BaCdSn$_2$ (Amm2) by PET-MAD-S 1.6 (machine-learned potential) -> ΔE$_f$ -0.3 eV per atom
ordered Hf$_{0.5}$Ti$_{0.5}$O$_2$ (Pmmn) by PBE -> cell volume per atom 11 Å^3/atom
ordered PbGe$_{0.5}$Si$_{2.5}$ (Cm), -1% uniaxial strain along [010] by PBE -> calculated energy band gap 0.0 eV
InP (P6$_3$mc), on the lattice of InAs by LDA -> compression modulus 39 GPa [experiment: unstrained InP (cubic, F-43m): bulk modulus 71 GPa]